First-principles data

bare (100)-oriented TiN relative to amorphous Si₃N₄ with surface group densities of 4.3 nm⁻² for NH₂ and 4.3 nm⁻² for NH, initial uptake of RuO4 after the inhibitor acetylacetone (enol) (100 Pa; a layer with a one-molecule gap in each cell wherever it stays), p_precursor = 10 Pa | transition-state theory on rev-vdW-DF2//r2SCAN+rVV10 (no better than guessing on published processes) (remark: this method missed its lab check on sticking probabilities; first steps on ideal surfaces, not a film's selectivity; one patch of a glass that a learned potential made; the slab has a lower form; this approach missed its lab check on selectivity; uptake on TiN(100) is rough) | log10 of the uptake rate on TiN(100) over that on Si₃N₄ at 150 °C 9.5 | log10 of the uptake rate on TiN(100) over that on Si₃N₄ at 250 °C 9.0